Calculated properties

Within DFT-PBEsol, Ca₃Ag₂Ge (space group P4/mmm, tetragonal) is found to have a bulk modulus B0 of 45 GPa.
Within SevenNet-l3i5 (machine-learned potential), LiZn₂GaS₄ (space group I4̄2m, tetragonal) is found to have a bulk modulus B0 of 56 GPa.
LiZr₃ (space group Cmcm, orthorhombic) was studied in DFT-PBEsol, where its bulk modulus B0 equals 69 GPa.
MgHg3SeTe3 (space group Amm2) was studied in PET-OMat-S (machine-learned potential), where its bulk modulus B0 equals 35 GPa.
Cs₂MgI₂Cl₂ (space group I4/mmm, tetragonal) was studied in DFT-PBEsol, where its bulk modulus B0 equals 16 GPa.
Within MACE-MPA-0 (machine-learned potential), SrB₂SiS₆ (space group P1, triclinic) is found to have a bulk modulus B0 of 49 GPa.
Within DFT-PBEsol, Ca2Zn3CdSe4Te2 (space group P1) is found to have a bulk modulus B0 of 42 GPa.
NbCu₃ (space group P4/mmm, tetragonal) was studied in DFT-PBEsol, where its bulk modulus B0 equals 171 GPa.
Within rev-vdW-DF2, AlSiTe (space group R3̄m, rhombohedral) is found to have a bulk modulus B0 of 33 GPa.
Within DFT-PBEsol, MgCdH₂O₂F₂ (space group Pm, monoclinic) is found to have a bulk modulus B0 of 89 GPa.
Ru₂Ni₃Ag (space group P4/mmm, tetragonal) was studied in PET-OMat-S (machine-learned potential), where its bulk modulus B0 equals 187 GPa.
Within PET-OMAD-S (machine-learned potential), Mg₄GeSe₂S₃ (space group Cm, monoclinic) is found to have a bulk modulus B0 of 68 GPa.
CaRhNiGa₂ (space group I4̄m2, tetragonal) was studied in DFT-HSE06, where its bulk modulus B0 equals 89 GPa.
chalcopyrite BeSnP₂ was studied in PET-OMAD-S (machine-learned potential), where its bulk modulus B0 equals 76 GPa.
Within DFT-PBEsol, Cd₃ZnSe₃Te (space group Cm, monoclinic) is found to have a bulk modulus B0 of 50 GPa.
Within DFT-HSE06, Mg₃AlB₈ (space group P6/mmm, hexagonal) is found to have a bulk modulus B0 of 165 GPa.
SrYAuSTe2 (space group Cmcm) was studied in PET-OMAD-S+D3(BJ) (machine-learned potential), where its bulk modulus B0 equals 57 GPa.
KMgSb (space group P4/nmm) was studied in PET-OMAD-S (machine-learned potential), where its bulk modulus B0 equals 23 GPa.
Within DFT-PBEsol, Ta₂Nb₃C₂N₃ (space group P6̄m2, hexagonal) is found to have a bulk modulus B0 of 323 GPa.
Within MACE-MPA-0 (machine-learned potential), Zn₂OS (space group I4̄2d, tetragonal) is found to have a bulk modulus B0 of 86 GPa.
Within PET-OMat-S (machine-learned potential), TiPtSi (space group P6₃mc, hexagonal) is found to have a bulk modulus B0 of 163 GPa.
Within DFT-PBEsol, TiCoMo (space group Imma, orthorhombic) is found to have a bulk modulus B0 of 212 GPa.
TiNbMn2 (space group P4/mmm) was studied in PET-OMat-S (machine-learned potential), where its bulk modulus B0 equals 183 GPa.
Within rVV10, CoSbS₄ (space group C2/m, monoclinic) is found to have a bulk modulus B0 of 45 GPa.
Be₂HgZnTe₄ (space group Pmm2, orthorhombic) was studied in N12, where its bulk modulus B0 equals 46 GPa.
V₂PtC (space group R3m, rhombohedral) was studied in DFT-HSE06, where its bulk modulus B0 equals 275 GPa.
WMn2Si (space group Fm-3m) was studied in DFT-PBEsol, where its bulk modulus B0 equals 299 GPa.
Within rVV10, In4TeSeS2 (space group Cm) is found to have a bulk modulus B0 of 26 GPa.
Within N12, RbKAgP (space group P2₁/m, monoclinic) is found to have a bulk modulus B0 of 21 GPa.
IrPt₅Ni₃ (space group P31m, trigonal) was studied in DFT-PBEsol, where its bulk modulus B0 equals 266 GPa.
Within HSE12s, ReAlB₄ (space group P6/mmm, hexagonal) is found to have a bulk modulus B0 of 273 GPa.
Within rVV10, CuAgWS₄ (space group I222, orthorhombic) is found to have a bulk modulus B0 of 29 GPa.